Calculated properties

tetragonal ordered RuGa0.2Al0.8 (P4/mmm, #123) / r²SCAN / unscreened Drude plasma energy 7.48 eV / quasi-static Q_LSPR (−ε_1/ε_2) at 633 nm 1.3 / solar absorptance at zero transmittance 31 % / visible transmittance T_vis at a film thickness of 10 nm 64 % / average interband dielectric loss factor ε″ over the 800–2500 nm band 4.3
tetragonal MoPt14Zn (P4/mmm, #123) / r²SCAN / unscreened Drude plasma energy 4.41 eV / lowest unscreened intraband plasma energy over electric-field directions 3.50 eV / quasi-static Q_LSPR (−ε_1/ε_2) at 633 nm 0.79 / solar absorptance at zero transmittance 24 % / visible transmittance T_vis at a film thickness of 10 nm 14 % / width of the hyperbolic frequency range 0.00 eV